| crystal | system | functional | remark | O 1s initial-state shift vs. the substrate line [eV] |
|---|---|---|---|---|
| bare monoclinic HfO2(-111) | O atom (bonded to C) of intact adsorbed CO, coverage 0.76 per nm² | r2SCAN ΔSCF on r2SCAN+rVV10 geometries | its lab check passed, but had no case like this | 3.75 |